Calculated properties

| Crystal | Space group | Functional | Remark | Result |
|---|---|---|---|---|
| TaNbN2 | P-6m2 | MACE-MPA-0 (machine-learned potential) | - | lowest Γ-point phonon frequency excluding acoustic modes (imaginary reported as negative) 161.8 1/cm |
| InAl2PAs2 | I-4m2 | PBEsol | doubtful | ε(0) 12.9 |